First-principles data

amorphous In-Ga-O with In:Ga = 3:1, In atom (neighbours O at 2.07, 2.11, 2.15, 2.18, 2.26 and 2.40 Å; nearest metal In at 3.16 Å; 3.19 Å from the defect) at interstitial H (charge +1; as a hydroxyl; nearest metals In at 2.5 Å, In at 2.7 Å, In at 2.9 Å, In at 3.2 Å and In at 3.3 Å) by r²SCAN (remark: not checked against measurements; a learned potential made the glass; without the cell's charged background, about 0.2 eV higher per unit of positive charge; with the core hole its sign may differ) -> initial-state In 1s binding-energy shift (relative to its element's mean in the defect-free film) 0.03 eV, initial-state In 1s binding-energy shift (relative to the same atom without the defect) 0.36 eV
bilayer of WSiGeN4 (N-Ge-N-W-N-Si-N from the bottom) on WSiGeN4 (N-Si-N-W-N-Ge-N from the bottom) in AbBcBbA BaAcAaB stacking, sites lettered from the bottom, anions in capitals by LDA (remark: not checked against measurements) -> interlayer spacing between the facing atomic planes 2.762 Å, interlayer shear mode of rigid layers 19.3 cm-1, interlayer breathing mode of rigid layers 26.2 cm-1
3C-SiC, substitutional Ag impurity at the Si site (Ag_Si), net spin 3 μB at charge 0 and 2 μB at charge -1 by HSE (remark: the spin is unsure; such values missed their lab check) -> relaxation energy (charge 0, from the geometry of charge -1) 0.25 eV, Huang Rhys factor (charge 0, from the geometry of charge -1) 3.9, effective phonon energy (charge 0, along the 0/-1 configuration coordinate) 53 meV, relaxation energy (charge -1, from the geometry of charge 0) 0.26 eV, Huang Rhys factor (charge -1, from the geometry of charge 0) 3.9, effective phonon energy (charge -1, along the 0/-1 configuration coordinate) 55 meV
parallel bilayer of GaSe-type InS on SnSe2 midway between AbC AbbA and AbC BccB stacking, sites lettered from the bottom, anions in capitals, strained to a common lattice by r2SCAN+rVV10 (remark: not checked against measurements) -> energy relative to AbC AbbA stacking 17.06 meV per unit cell, interlayer spacing between the facing atomic planes 3.219 Å, electrostatic potential step (vacuum above minus below) 3.6 mV
N-decorated O vacancy near the interface of amorphous HfO2 on amorphous SiO2, 1.5 Å into the amorphous SiO2 from interface 1 by TASK (remark: one site in one model; shallow levels aren't counted) -> stable charge with the Fermi level at the VBM of amorphous HfO2 1 e, stable charge with the Fermi level at the CBM of amorphous HfO2 -1 e
an antiparallel bilayer of GaSe-type AlTe midway between AbbA BaaB and AbbA CbbC stacking, sites lettered from the bottom, anions in capitals by HSE06-D3(BJ) on r2SCAN+rVV10 geometries (remark: not checked against measurements; sensitive to the layer spacing, which this method didn't relax) -> energy relative to AbbA BaaB stacking 26.06 meV per unit cell
O_i in a-In-Ga-Zn-O (In:Ga:Zn = 2:1:3), at a site where it rests at charge 0 as a peroxide ion, with O bonded to Zn at 1.98 Å, Zn at 2.06 Å, Zn at 2.07 Å, and O bonded to Zn at 1.92 Å, In at 2.20 Å by DD-PBE0 (remark: a learned potential made the glass; not checked against measurements, and a related check on crystals missed; a single hole may be bound too weakly; one site in one model) -> effective correlation energy U -0.79 eV
gaseous GeH3(hmds)⁻, doublet, anion of: (bis(trimethylsilyl)amino)germane by ωB97X-D3(BJ) (remark: the ion is at best metastable) -> shortest Ge-H distance (center to ligand) 1.563 Å, longest Ge-H distance (center to ligand) 1.658 Å, Ge-N distance 2.221 Å, smallest H-Ge-H angle 98 degrees, largest H-Ge-H angle 104 degrees, smallest H-Ge-N angle 94 degrees
ordered ZnSe0.25S0.75 (P-43m), substitutional Co impurity at the Zn site (Co_Zn), an ordered alloy by r2SCAN with HSE06 band edges (remark: not converged with the cell's size; less sure for a partly filled d or f shell; a charge may not be stable; the host's gap may be too narrow; this method missed its lab check) -> transition level above valence band (+1/0) 0.03 eV, transition level below conduction band (+1/0) 3.00 eV
freestanding Hf0.5Zr0.5O2 membrane with (001) faces and 6 cation layers, derived from the polar oIII polymorph (Pca2_1), polar axis c, Hf and Zr in alternate planes, 1×2 cell, with 2 × (OH⁻ added on the positive face and H⁺ added on the negative face), doped with 1 Ca for Hf and 1 O vacancy per 53 Å² cell, dopants in the middle layers by LDA on r2SCAN+rVV10 geometries (remark: not checked against measurements; includes a rearrangement of a face) -> solution energy (taking up rock-salt CaO and giving off monoclinic HfO2) 0.106 eV per Ca
the aqueous cleavage of the Ge-O bond of Ge(OH)2F-OSiH3 (a cluster model of SiGe's oxide) by H3PO4, 3 further explicit waters, etchant at 1 mol/L, associative path by ωB97M-V/C-PCM//B3LYP-D4 (remark: this method missed its lab check; the change with temperature is unreliable) -> log10 of the Eyring rate per bond in s⁻¹ (80 °C, 1 mol/L of etchant) 2.0
amorphous mixed oxide of indium, gallium and zinc in the atomic proportions 2:3:1, O atom (bonded to 2 Ga and 2 Zn; 3.03 Å from the defect) at an O vacancy holding two H (charge 0; as two H on metals; the missing O was bonded to 2 In and 2 Ga; nearest metals Ga at 2.2 Å, In at 2.3 Å, In at 2.4 Å, Ga at 2.5 Å and In at 3.4 Å) by r²SCAN (remark: such values missed their lab check; a learned potential made the glass) -> quadrupole coupling C_Q of ¹⁷O 3.56 MHz, field-gradient asymmetry η 0.82
hydroxylated wurtzite ZnO(0001), with 5.6 bridging OH per nm², surface Zn atom (bonded to 3 O, and to N of the adsorbate; 1.0 Å below the adsorbate-free surface's top heavy atom) beside the adsorbed product of the step O-H* + Ta(NMe2)5 → O-Ta(NMe2)4* + HNMe2, coverage 0.92 per nm² by r2SCAN ΔSCF on r2SCAN+rVV10 geometries (remark: its lab check passed, but had no case like this; the slab has an unscreened polarization field; the product may have lower forms) -> final-state (screening) part of the Zn 2p3/2 shift (relative to the substrate's own line) 0.00 eV
gaseous SeH(NEt2), name: (diethylamido)hydridoselenium by ωB97M-V without VV10//ωB97X-D3(BJ) -> dipole moment 1.30 D
Ni3Si (Pm-3m), substitutional vanadium impurity at the Si site, rich limits set by the pure elements or spontaneous vacancies, ignoring other compounds by PBEsol on r2SCAN geometries (remark: not checked against measurements) -> solution energy (Ni-rich, V from bulk V) -0.99 eV, solution energy (Si-rich, V from bulk V) 1.12 eV
MoCp2Cl2 adsorbed on Mo(110) precovered with 5.7 CH3 per nm², 1.75 nm² cell by r2SCAN+rVV10//rev-vdW-DF2 (remark: the same calculation in rev-vdW-DF2 missed its lab check on clean surfaces; an adsorbed state may be short-lived) -> adsorption energy (negative if bound) -1.44 eV
the reaction BH2OC(CF3)(CHC(CF3)(O))* → hfac* + BH2* on Rh(100), hfac: hexafluoroacetylacetonate by rev-vdW-DF2 (remark: not checked against measurements; a lower, chelated state may have been missed) -> reaction energy (each species adsorbed separately) -0.56 eV
a Ga vacancy near the interface of SiO2 on GaN(1-100), 1.5 Å into the GaN from interface 2, at a site bonded to 4 N by HSE (remark: one site in one model; not converged with the cell's size; this method missed its lab check) -> effective correlation energy U (charge -2) 0.92 eV
bilayer of GaSe-type GaInSe2 (Se-Ga-In-Se from the bottom) on ZrSe2 with its upper layer shifted 1/6 of the cell's long diagonal from AbC CaaC stacking, sites lettered from the bottom, anions in capitals, strained to a common lattice, AbC AbbA is at 1/3 by r2SCAN+rVV10 (remark: not checked against measurements) -> energy relative to AbC AbbA stacking 52.91 meV per unit cell, interlayer spacing between the facing atomic planes 3.530 Å, electrostatic potential step (vacuum above minus below) -181.5 mV
TaTiN2 (I41/amd), H trapped at a vacancy of Ta, H next to 1 N, one Ti atom moved from its own site to a site of Ta by r²SCAN (remark: the real crystal is probably full of vacancies, unlike this ideal one) -> shortest H-N distance 1.03 Å, distance of H from the nearest ideal Ti site (a vacated one) 1.08 Å
wurtzite GaN (P63mc), pair made of a substitutional Sn impurity at the Ga site and a substitutional Fe impurity at the Ga site (Sn_Ga–Fe_Ga), charge +1, spin 5/2, about Cs symmetry, nucleus: N with 2 Ga at 1.96 Å, 1 Fe at 1.99 Å and 1 Sn at 2.04 Å, 1.99 Å from the atom with the most spin by HSE -> isotropic ¹⁴N hyperfine coupling a 5.31 MHz, axial ¹⁴N hyperfine coupling b (A∥ = a + 2b) 0.97 MHz, quadrupole coupling eQVzz/h of ¹⁴N 1.22 MHz, field-gradient asymmetry η 0.76, net spin on the atom (in its Voronoi cell) 0.143 electrons, net s spin on the atom (in its PAW sphere) 0.010 electrons
AlCo (Pm-3m), in biaxial tension in (111), equal strains in the plane, free along its normal by r²SCAN (remark: run without spin, though a magnetic state lies lower at the highest stress) -> mean in-plane true stress (at 0.8% biaxial strain) 3.66 GPa, mean in-plane true stress (at 2% biaxial strain) 8.70 GPa, mean in-plane true stress (at 4% biaxial strain) 16.0 GPa, mean in-plane true stress (at 6% biaxial strain) 21.9 GPa, mean in-plane true stress (at 8% biaxial strain) 26.7 GPa, mean in-plane true stress (at 10% biaxial strain) 30.4 GPa
free-standing α-Ga2O3(11-20) slab (corundum, R-3c) with 4 cation layers, indexed on a 5.0 × 5.0 × 13.4 Å cell, bare by r2SCAN+rVV10 (remark: not checked against measurements) -> mean bond length of O bound to 2 cations (at the surface) 1.81 Å, mean Bader charge of O bound to 2 cations (at the surface) -1.23 e, mean bond length of O bound to 3 cations (at the surface) 1.96 Å, mean Bader charge of O bound to 3 cations (at the surface) -1.26 e, mean bond length of O bound to 4 cations (at the surface) 2.05 Å, mean Bader charge of O bound to 4 cations (at the surface) -1.30 e
W(110)/a-HfO2/W(110) (+6.2 O/nm²), W atom (bonded to 1 H at 1.85 Å, 2 O at 2.14 to 2.18 Å and 6 W at 2.70 to 3.29 Å; bonded to the added H; in the electrode's outer plane) at interstitial H (1.2 Å outside the electrode's outer plane) in a stack by LAK ΔSCF on r2SCAN geometries (remark: atoms' shifts narrowly missed their lab check; one small model of the interface; the stack has a lower, rebuilt form) -> core-level W 4f7/2 binding energy (from the Fermi level, calibrated to one measured line) 31.64 eV, core-level W 4f binding-energy shift (relative to the mean line inside the electrode without the defect) 0.48 eV